Simulation summary

Li2H2PCl (Pm) | GGA-PBE (remark: doubtful) | DOS near E_F (about ±0.2 eV): 0.059 states/eV per atom
Ca3La3Sn2 (Pmmm), -1.5% biaxial strain in the (001) plane | optB88-vdW | DOS near E_F (about ±0.2 eV): 0.969 states/eV per atom | strain energy: 3.656 meV atom⁻¹ | average in-plane stress (σ_xx + σ_yy)/2 (tensile > 0): -1.186 GPa
ThCr2Si2-type SrPd₂Sb₂ (I4/mmm), +1.5% (001) biaxial strain, out-of-plane dimension fixed | GGA-PBEsol | DOS near E_F (about ±0.2 eV): 0.381 states/eV per atom | strain energy: 5.521 meV atom⁻¹ | average in-plane stress (σ_xx + σ_yy)/2 (tensile > 0): 2.421 GPa
ZrCu (Pm3̄m) | rVV10 | DOS near E_F (about ±0.2 eV): 1.431 states/eV per atom | average Fermi velocity: 2.852 10⁵ m/s
PdNiCu₄Ga₄ (P4mm) | GGA-PBEsol (remark: doubtful: the k-mesh, or the interpolation on it, may be too coarse) | DOS near E_F (about ±0.2 eV): 0.397 states/eV per atom
CaHg₅ (P6/mmm) | GGA-PBEsol | DOS near E_F (about ±0.2 eV): 0.378 states/eV per atom
ordered Hf₁.₅Ti₀.₅AlC (P3m1) | GGA-PBE | DOS near E_F (about ±0.2 eV): 0.323 states/eV per atom
L12 Ni₃Ge (Pm3̄m) | MS2 (remark: doubtful) | DOS near E_F (about ±0.2 eV): 0.547 states/eV per atom
TaWN₂ (P3m1), +2% uniaxial deformation along [0001], cell otherwise fixed | GGA-PBE | DOS near E_F (about ±0.2 eV): 0.827 states/eV per atom | average Fermi velocity: 2.510 10⁵ m/s | strain energy: 8.250 meV atom⁻¹ | σ (uniaxial, tension positive): 10.33 GPa
Pd₅CoSi₂Ge (Amm2) | MS2 | DOS near E_F (about ±0.2 eV): 0.434 states/eV per atom
TiTaSi₄ (Amm2) | GGA-PBEsol | DOS near E_F (about ±0.2 eV): 0.428 states/eV per atom
NbWS₃Te (P3m1), +3% (0001) biaxial strain, out-of-plane dimension fixed | r²SCAN+rVV10 | DOS near E_F (about ±0.2 eV): 0.706 states/eV per atom
Ti₅AlI₂ (I4/mmm), uniaxial [001] strain of -1% | DFT-LDA (remark: doubtful: the average over energy may be far from the value at the Fermi level itself, and can even change the other way) | DOS near E_F (about ±0.2 eV): 1.029 states/eV per atom
ZrAl3-type Pd₃Tl, +1.5% (110) biaxial strain, out-of-plane dimension fixed | GGA-PBEsol (remark: doubtful) | DOS near E_F (about ±0.2 eV): 0.366 states/eV per atom
Fe₃CoB₄ (Pm) | PW91 | DOS near E_F (about ±0.2 eV): 0.692 states/eV per atom | DOS spin polarization near E_F: -73.65 % | maximum local spin moment: 1.225 μB
RuB₄ (Pnnm), uniaxial [100] strain of -2.4% | GGA-PBE (remark: doubtful) | DOS near E_F (about ±0.2 eV): 0.202 states/eV per atom
LiMoN₂ (R3m), biaxial ε_∥ = +2%, (101̄0) plane | GGA-PBEsol | DOS near E_F (about ±0.2 eV): 0.644 states/eV per atom | average Fermi velocity: 2.885 10⁵ m/s
ScTi₆Ta (P6̄m2) | DFT-LDA | DOS near E_F (about ±0.2 eV): 1.097 states/eV per atom
VS₂, two-dimensional (2D) nanosheet, same cell size and shape as TaS₂ | WC | DOS near E_F (about ±0.2 eV): 0.434 states/eV per atom | DOS spin polarization near E_F: 47.24 % | maximum local spin moment: 1.067 μB
PtPdNi2Si4 (Pm), +0.75% uniaxial strain along [010] | GGA-PBE | DOS near E_F (about ±0.2 eV): 0.237 states/eV per atom
TiNbC₂ (P4/mmm), biaxial ε_∥ = +3%, (001) plane | optB88-vdW | DOS near E_F (about ±0.2 eV): 0.346 states/eV per atom | average Fermi velocity: 6.136 10⁵ m/s
HfWCo (Fmmm), biaxial ε_∥ = -0.75%, (100) plane | GGA-PBEsol | DOS near E_F (about ±0.2 eV): 0.814 states/eV per atom | strain energy: 2.305 meV atom⁻¹ | average in-plane stress (σ_xx + σ_yy)/2 (tensile > 0): -3.130 GPa
PtCu₄ (Immm) | GGA-PBEsol | DOS near E_F (about ±0.2 eV): 0.365 states/eV per atom
ordered Ni₃Ge₀.₅Si₀.₅ (P4/mmm), uniaxial [001] strain of +1% | r²SCAN (remark: doubtful) | DOS near E_F (about ±0.2 eV): 0.497 states/eV per atom
rock-salt LaSb (Fm3̄m), biaxial ε_∥ = +2%, (001) plane | vdW-DF2 (remark: doubtful) | DOS near E_F (about ±0.2 eV): 0.085 states/eV per atom
MnS, two-dimensional (2D) nanosheet | GGA-PBE | DOS near E_F (about ±0.2 eV): 0.619 states/eV per atom | DOS spin polarization near E_F: -21.05 % | maximum local spin moment: 1.343 μB
ordered TiSi₀.₇₅Ge₀.₂₅ (P2/m), uniaxial [100] strain of +1.5% | GGA-PBE | DOS near E_F (about ±0.2 eV): 0.550 states/eV per atom | strain energy: 0.889 meV atom⁻¹ | σ (uniaxial, tension positive): 1.486 GPa
ZrSnS₄ (Cmmm) | GGA-PBEsol | DOS near E_F (about ±0.2 eV): 0.087 states/eV per atom
ordered Sn₂.₅Ge₁.₅C (I4̄m2) | GGA-PBEsol | DOS near E_F (about ±0.2 eV): 0.121 states/eV per atom
MnNiAgGe (F4̄3m) | DFT-LDA | DOS near E_F (about ±0.2 eV): 0.494 states/eV per atom | average Fermi velocity: 4.488 10⁵ m/s | DOS spin polarization near E_F: 5.39 % | maximum local spin moment: 3.469 μB
PbWSe₄ (P2/m), same cell size and shape as SnWSe₄ | r²SCAN+rVV10 | DOS near E_F (about ±0.2 eV): 0.303 states/eV per atom
NbCrB7C (Pm), on the lattice of VCrB7C | r²SCAN | DOS near E_F (about ±0.2 eV): 0.091 states/eV per atom